ClF4NO (space group I4cm) (at 4.5 GPa) was studied in r²SCAN+D3(BJ), where its volume per atom equals 12.2 Å³/atom.
Within r²SCAN, NOSb (space group Cc) is found to have a Sb-site bond length averaged over the 4 nearest neighbours of 1.940 angstrom.
Within r²SCAN, Pd3Cu5 (space group Cmmm) (+0.8% uniaxial strain along [001]) is found to have a longest center-to-vertex distance in the Pd coordination polyhedron of 2.777 angstrom and an average transverse strain of -0.344 %.
Au3Se4Ta (space group P-43m) was studied in GGA-PBEsol (remark: without LO-TO splitting), where its top zone-centre optical mode equals 237 cm-1.
bismuth niobate (space group C2/c) (+2% biaxial strain in the (001) plane) was studied in HSE, where its lowest optical phonon frequency at Γ (imaginary shown as negative) equals 36.00 cm-1.
ZrVSn (space group I4/mmm) was studied in SevenNet-0 (machine-learned potential) (remark: doubtful: it relaxed to a cell whose proportions differ from the given one's by over 8%), where its volume per atom equals 20.5 Å³/atom.
cubic nitrogen dioxide was studied in HSE06+D3(BJ), where its computed smallest direct gap equals 4.680 eV.
Cs2PbCl2At2 (space group I4/mmm) (at 1.5 GPa) was studied in HSE, where its computed smallest direct gap equals 2.904 eV.